Computed values

one-shot HSE06 on r2SCAN+rVV10 orbitals and geometries run on free-standing wz-ZnO(10-10) (bulk space group P6_3mc, thickness of 4 cation layers), unpassivated (remark: not checked against measurements; the k-mesh can miss a band edge) finished: average bulk-based EA of the two surfaces = 4.79 eV
HSE06 ΔSCF on r2SCAN+rVV10 geometries run on α-cristobalite SiO2(101) with 4.9 Q³ silanols/nm², O atom (in C2H6GaO3; bonded to 2 O) of the adsorbed product of the step O-GaMe2* + O3 → O-GaMe(CH2-OOOH)* (earlier: GaMe3 binds at O-H and loses Me as CH4), θ = 0.61 nm⁻² (remark: not checked against measurements; the product may have lower forms; less sure, as electrons probably drifted into a level that the hole pulls down) finished: core-level O 1s binding-energy shift (relative to O bonded to 2 O in gaseous O3) = -7.05 eV